Computed values

bismuth scandate (BiScO3) (R3m, rhombohedral) / r²SCAN shifted to the HSE06 gap / refractive index at 589 nm (across c): 2.24 / refractive index at 589 nm (along c): 2.20
SrErCuS3 (Cmcm, orthorhombic) / r²SCAN shifted to the HSE06 gap / refractive index at 589 nm (along a): 2.57 / refractive index at 589 nm (along b): 2.49 / refractive index at 589 nm (along c): 2.56
BaCd(CO3)2 (R-3, rhombohedral) / r²SCAN shifted to the HSE06 gap / refractive index at 589 nm (across c): 1.74 / refractive index at 589 nm (along c): 1.57
BaBi2CoO2(PO4)2 (P21/c, monoclinic) / r²SCAN+U shifted to the HSE06 gap / refractive index at 589 nm (at 9° from c): 1.94 / refractive index at 589 nm (nearly perpendicular to the bc plane): 2.00 / refractive index at 589 nm (along b): 2.01
Ag2HgSeBr2 (Cmc21, orthorhombic) / r²SCAN+rVV10 shifted to the HSE06 gap / refractive index at 589 nm (along a): 2.46 / refractive index at 589 nm (along b): 2.53 / refractive index at 589 nm (along c): 2.50
FeAlO3 (Pnma, orthorhombic) / r²SCAN+U shifted to the HSE06 gap / refractive index at 589 nm (along a): 2.22 / refractive index at 589 nm (along b): 2.14 / refractive index at 589 nm (along c): 2.24
NpTeO6 (R-3, rhombohedral) / r²SCAN shifted to the HSE06 gap / refractive index at 589 nm (across c): 2.27 / refractive index at 589 nm (along c): 2.28
C14H16N2O2S (P-1) / r²SCAN+rVV10 shifted to the HSE06 gap / refractive index at 589 nm (at 49° from c): 1.74 / refractive index at 589 nm (at 48° from c): 1.88 / refractive index at 589 nm (at 24° from a): 1.97
CsKThBr6 (P-31c, trigonal) / r²SCAN+rVV10 shifted to the HSE06 gap / refractive index at 589 nm (across c): 1.69 / refractive index at 589 nm (along c): 1.68
PuBr3-type neodymium(III) bromide / r²SCAN+rVV10 shifted to the HSE06 gap / refractive index at 589 nm (along a): 2.18 / refractive index at 589 nm (along b): 2.07 / refractive index at 589 nm (along c): 2.14
(NH4)2Nd2(CO3)(C2O4)3·2H2O (P-1, triclinic) / r²SCAN+rVV10 shifted to the HSE06 gap / refractive index at 589 nm (at 18° from a): 1.62 / refractive index at 589 nm (at 21° from b): 1.63 / refractive index at 589 nm (at 40° from c): 1.70
K2YAcTe4 (P2/m, monoclinic) / r²SCAN shifted to the HSE06 gap with spin–orbit coupling / refractive index at 589 nm (perpendicular to the ab plane): 2.51 / refractive index at 589 nm (along b): 2.76 / refractive index at 589 nm (along a): 2.79
Cu2Zn(SO3)2·2H2O (P21/c, monoclinic) / r²SCAN shifted to the HSE06 gap / refractive index at 589 nm (at 52° from c): 1.78 / refractive index at 589 nm (at 19° from a): 1.79 / refractive index at 589 nm (along b): 1.86
NaCeO2 (I41/amd, tetragonal) / r²SCAN+U shifted to the HSE06 gap / refractive index at 589 nm (across c): 1.89 / refractive index at 589 nm (along c): 1.94
C38H32Cl4Si2 (P-1, triclinic) / r²SCAN+rVV10 shifted to the HSE06 gap / refractive index at 589 nm (at 26° from a): 1.64 / refractive index at 589 nm (at 14° from b): 1.84 / refractive index at 589 nm (perpendicular to the ab plane): 1.98
CsLiHg2Cl6 (R-3) / r²SCAN+rVV10 shifted to the HSE06 gap / refractive index at 589 nm (across c): 1.81 / refractive index at 589 nm (along c): 1.77
CeMn2I8 (C2/m, monoclinic) / r²SCAN+U+rVV10 shifted to the HSE06 gap / refractive index at 589 nm (along b): 2.17 / refractive index at 589 nm (at 37° from a): 2.35 / refractive index at 589 nm (at 12° from c): 2.54
Gd3AcV4O16 (C222, orthorhombic) / r²SCAN shifted to the HSE06 gap / refractive index at 589 nm (along a): 2.19 / refractive index at 589 nm (along b): 2.02 / refractive index at 589 nm (along c): 2.02
Bi2(AsO5)(OH) (Cm, monoclinic) / r²SCAN shifted to the HSE06 gap with spin–orbit coupling / refractive index at 589 nm (at 53° from c): 2.12 / refractive index at 589 nm (at 15° from a): 2.29 / refractive index at 589 nm (along b): 2.33
RbRhIO6 (P312, trigonal) / r²SCAN shifted to the HSE06 gap / refractive index at 589 nm (across c): 2.60 / refractive index at 589 nm (along c): 1.91
Al2BiSb (I-42d, tetragonal) / r²SCAN+rVV10 shifted to the HSE06 gap / refractive index at 589 nm (across c): 4.43 / refractive index at 589 nm (along c): 4.45
yttrium sesquibromide (Y2Br3) (C2/m, monoclinic) / r²SCAN+rVV10 shifted to the HSE06 gap / refractive index at 589 nm (nearly perpendicular to the bc plane): 2.07 / refractive index at 589 nm (at 4° from c): 2.55 / refractive index at 589 nm (along b): 4.34
Mg3Fe2O7 (Cmc21, orthorhombic) / r²SCAN+U shifted to the HSE06 gap / refractive index at 589 nm (along a): 3.13 / refractive index at 589 nm (along b): 3.66 / refractive index at 589 nm (along c): 5.11
KCeAuS3 (Cmcm) / r²SCAN+rVV10 shifted to the HSE06 gap / refractive index at 589 nm (along a): 3.63 / refractive index at 589 nm (along b): 2.66 / refractive index at 589 nm (along c): 3.98